Simulation summary

Q: What does r²SCAN+rVV10 give for N$_2$ adsorbed on the hydroxylated (10$\bar{1}$0) surface of wurtzite ZnO carrying 3.0 terminal OH, 3.0 bridging OH and 3.0 H$_2$O per nm² (coverage 0.75 per nm², intact)?
A: The shortest non-bonded adsorbate N to surface Zn distance is 3.43 Å and the maximum change in N–N bond length upon adsorption is 0.001 Å.